{"formula": "HgAu2SiSTeSe2", "sg": "Cm", "xc": "PBEsol+D3", "remark": "doubtful: it includes the strain energy of another functional's geometry", "E_mix (ref. Au2HgSiSSe3 and Au2HgSiSTe3, both Cm) [meV/atom]": 4.996}